Calculated properties

a-HfO2 with a surface OH coverage of 6.7 per nm², reaction CH3O3S* + H* → MeSO3H at a full inhibitor layer of methanesulfonic acid (bound by MeSO3H + OH* → CH3SO3* + H2O; 4.2 per nm²), surface cell area 1.19 nm² | transition-state theory on rev-vdW-DF2//r²SCAN+rVV10 (remark: r2SCAN+rVV10 missed its lab check on layers' densities and losses; a higher saddle may lie on the way; one patch of a glass that a learned potential made) | Arrhenius activation energy of the forward reaction (250 °C): 1.15 eV | log10 of the rate constant of the forward reaction in s⁻¹ (250 °C): 2.9
diamond cubic Si [Fd-3m], Ge on Si's site next to interstitial Si, charge +1, spin 1/2, about Cs symmetry, nucleus: Ge with 4 Si at 2.39 to 2.43 Å, part of the defect, 3.09 Å from the atom with the most spin | DD-PBE0 on HSE06 geometries (remark: this charge is never the stable one; the isotropic part lacks core polarization) | isotropic ⁷³Ge hyperfine coupling a: -8.90 MHz | axial ⁷³Ge hyperfine coupling b (A∥ = a + 2b): -0.60 MHz
substitutional Cu on the Al site at the Σ3 (112)[1-10] symmetric tilt grain boundary of CsCl-type IrAl, solute concentration at the boundary of 1 atom/0.88 nm² | RPBE (remark: not checked against measurements) | Rice-Wang change in the work of separation per solute atom (negative if embrittling) (solute at its most stable site on either fracture surface): 0.76 eV
reaction cyclo[CH(SiH)CHCHCHCH]* → cyclo[CH(Si)CHCHCHCH]* + H* on Ni/Si-terminated NiSi(010) (axes b < a < c) | harmonic transition-state theory on r²SCAN+rVV10//rev-vdW-DF2 (remark: the same calculation in rev-vdW-DF2 missed its lab check on barriers) | log10 of the forward rate constant in s⁻¹ (200 °C): 7.0 | log10 of the forward rate constant in s⁻¹ (300 °C): 8.1 | log10 of the forward rate constant in s⁻¹ (400 °C): 8.9
α-cristobalite SiO2(101) with 4.9 single silanols per nm², C atom (bonded to H, 2 C and La; one of 12 alike) of intact adsorbed La(iPrCp)3, coverage 0.61 per nm² | PBEsol ΔSCF on r²SCAN+rVV10 geometries (remark: its lab check passed, but had no case like this; less sure, as electrons probably drifted into a level that the hole pulls down) | core-level C 1s binding energy (from the vacuum level of the adsorbate-free surface, calibrated to one measured line): 288.86 eV
CH3CH2C adsorbate on Ru(10-11) | r²SCAN+rVV10//rev-vdW-DF2 (remark: the same calculation in rev-vdW-DF2 missed its lab check) | formation energy (against CH4(g) and H2(g)): 1.07 eV
SiH2Cl2 on an amorphous InGaZnO4 film surface with [OH] = 6.9 nm⁻², non-dissociative adsorption, θ = 0.86 nm⁻² | r²SCAN+rVV10 (remark: one small patch, and a learned potential made the glass; the surface is metastable, as it has a lower form; at best metastable, as a reacted form is lower in r2SCAN+rVV10) | net Bader charge on the adsorbate: 0.03 e | vacuum level shift on adsorption: 0.33 eV
α-AlF3(01-12) decorated with a single added AlF3 unit, ligand transfer F* + SiCl2(CH3)2 → Cl* + SiFCl(CH3)2, which hands Cl to the added Al atom (originally bonded to 5 F), 1.92 nm² supercell | transition-state theory on r²SCAN+rVV10 (remark: this method missed its lab check on barriers; the barrier may be largely the molecule's release from another site) | log10 of the rate of crossing the barrier in s⁻¹ (from the gas at 1 Torr, per free site, 150 °C): -8.7 | log10 of the rate of crossing the barrier in s⁻¹ (from the gas at 1 Torr, per free site, 250 °C): -7.0 | log10 of the rate of crossing the barrier in s⁻¹ (from the gas at 1 Torr, per free site, 350 °C): -5.7 | log10 of the rate constant of crossing the barrier in s⁻¹ (from the adsorbed state, 150 °C): -6.9 | log10 of the rate constant of crossing the barrier in s⁻¹ (from the adsorbed state, 250 °C): -3.2 | log10 of the rate constant of crossing the barrier in s⁻¹ (from the adsorbed state, 350 °C): -0.6